First-principles data

PET-OMat-S (machine-learned potential) gives Bi2Pt2Pd (space group R-3m) a G_Hill of 22.50 GPa, an E_VRH of 63.12 GPa, a c11 of 135.8 GPa, a c12 of 106.9 GPa, a c13 of 85.95 GPa and a c33 of 142.4 GPa. GFN1-xTB (tight binding) predicts that zinc-blende Si0.5Ge0.5 (uniaxial strain ∥ [001]: +3.6%) has an atomic volume of 23.4 Å^3/atom. HSE06 gives NiCs2O2 (space group I4/mmm) an atomic volume of 26.9 Å^3/atom. GGA-PBEsol predicts that Sc2InN3 (space group Immm) (-1.6% biaxial strain in the (010) plane) has an atomic volume of 11.4 Å^3/atom. r2SCAN50 predicts that ordered Hf0.25Zr0.75O2 (space group Pmm2) has a computed energy gap of 9.07 eV. HSE06 gives Zn2TiGe (space group C2/m) an atomic volume of 14.9 Å^3/atom. GGA-PBEsol predicts that Ca3N2 (space group P-3m1) has a lowest zone-center optical phonon frequency (negative if imaginary) of 121.1 cm^-1. HSE06 predicts that PbAg2Br4 (space group C2/m) has an average electron effective mass of 0.52 m_e. LDA gives VAlO4 (space group F-43m) (ε_biax = +1% in the (001) plane) an E_strained − E_unstrained of 0.892 meV/atom and a direction-averaged in-plane stress σ_ip (positive for tension) of 0.697 GPa. MACE-MPA-0 (machine-learned potential) predicts that Ta2CO (space group P4/mmm) has an atomic volume of 11.2 Å^3/atom. PET-OMat-S (machine-learned potential) predicts that In2Au2Y (space group I4/mmm) (remark: doubtful: the cell is unstable against strain in DFT) has a c44 of 22.72 GPa and a Poisson's ratio (Voigt–Reuss–Hill average) of 0.413. HSE06 predicts that AgAl5 (space group P2/m) has an electronic density of states near the Fermi level (within about 0.2 eV) of 0.307 states/eV per atom.